Compound & Space group & Functional & Result \\
\hline
RbCo$_{2}$P$_{2}$ & I4/mmm, #139 & SevenNet-0 (machine-learned potential) & atomic volume 19.2 Å^3/atom \\
BaCu$_{2}$ & P6/mmm, #191 & DFT-HSE06 & density of states N(E) averaged over approximately E$_{F}$ ± 0.2 eV 0.421 states/eV per atom; Fermi-surface average of v$_{F}$ 5.134 10⁵ m/s; G$_{H}$ 18.06 GPa; Hill-averaged Young's modulus 46.19 GPa; elastic stiffness coefficient c$_{11}$ 61.54 GPa; elastic stiffness coefficient c$_{12}$ 25.44 GPa \\